Calculations on bis(ethylcyclopentadienyl)ruthenium adsorbed on methyl-terminated amorphous SiO2 with residual OH (2.8 Si-CH3 and 1.4 OH per nm²), a model of SiOCH (1.45 nm² cell) with transition-state theory on optB88-vdW//r²SCAN+rVV10 (remark: not checked against measurements; one patch of a glass that a learned potential made; the slab may have a lower form) yield an Arrhenius Ea for molecular desorption at 250 °C of 0.98 eV, a base-10 logarithm of the rate constant for desorption of the intact molecule in s⁻¹ at 150 °C of 5.5, a base-10 logarithm of the rate constant for desorption of the intact molecule in s⁻¹ at 250 °C of 7.8, a base-10 logarithm of the rate constant for desorption of the intact molecule in s⁻¹ at 350 °C of 9.3 and a base-10 logarithm of the rate constant for desorption of the intact molecule in s⁻¹ at 450 °C of 10.3.